First-principles data

Task: estimate the r2SCAN+rVV10 result for Ga5As3Te3 (space group Cm) (temperature: 300).
Answer: κ_L along the highest-κ direction at 300 K (r2SCAN, BTE) 8.74 W m⁻¹ K⁻¹, mean κ_lat at 300 K with no phonon–isotope scattering (r2SCAN phonon BTE) 8.27 W m⁻¹ K⁻¹, relative weight of four-phonon processes in the scattering of heat-conducting phonons at 300 K (r2SCAN Boltzmann transport) 6.1 %, phonon mean free path at which the normalized cumulative κ_L reaches 0.5 (BTE with r2SCAN, T = 300 K) 127.8 nm, r2SCAN phonon thermal conductivity in the a direction at 300 K from Boltzmann transport theory 8.34 W m⁻¹ K⁻¹ and r2SCAN lattice thermal conductivity κ_L in the b direction at 300 K from the phonon Boltzmann equation 7.25 W m⁻¹ K⁻¹

Q: What does r2SCAN+rVV10, harmonic give for Th₅SbTe₄ (space group P4/mmm)?
A: The lowest phonon frequency at cell-doubling wave vectors from r2SCAN (negative values denote imaginary modes) is 19 cm^-1, the highest Γ-point phonon frequency without LO-TO splitting (r2SCAN) is 136 cm^-1, the lowest optical phonon frequency ω_opt(Γ) in r2SCAN (< 0 if imaginary) is 38 cm^-1, the ⟨ω_ph⟩ (r2SCAN) is 101 cm^-1, the r2SCAN-calculated energy of zero-point motion is 18.7 meV per atom and the ratio of the frequencies just above and just below the lowest phonon gap in r2SCAN (1 for a gapless spectrum) is 1.

Task: estimate the r2SCAN result for the CaZn₂O₃(010) surface (space group Immm).
Answer: surface energy per unit area 0.76 J/m2

Q: What does PBEsol give for TiTa8 (space group I4/mmm)?
A: The G-modulus is 59 GPa and the Young's modulus E is 160 GPa.

Q: What does r2SCAN+rVV10 give for the SrNd₂Al₂O₇(100) surface (space group I4/mmm)?
A: The surface energy per unit area is 1.76 J/m2.

Task: estimate the r2SCAN result for full-Heusler Fe₂TiSi.
Answer: formation enthalpy -0.53 eV per atom

Q: What does Boltzmann equation in r2SCAN+rVV10 give for Nd₂GaSe (space group Cmcm) (remark: without scattering by electrons; metallic, and in good metals electrons carry most of the heat; the lattice part leaves out scattering by electrons, so may be too high)?
A: The ratio of maximum to minimum directional lattice thermal conductivity at 300 K from the Boltzmann transport equation with the r2SCAN functional is 2.08, the lowest directional κ_L at 300 K (r2SCAN, phonon BTE) is 3.53 W m⁻¹ K⁻¹ and the mean phonon thermal conductivity κ_ph at 300 K calculated using r2SCAN with van der Waals corrections is 6.05 W m⁻¹ K⁻¹.

Task: estimate the r2SCAN result for Gd₅Te₇ (space group P1̄).
Answer: mass density 6.63 g/cm^3, E_compound − E_competing phases 1 meV per atom, cohesive energy 4.65 eV per atom and N(E_F) 0.32 per eV per atom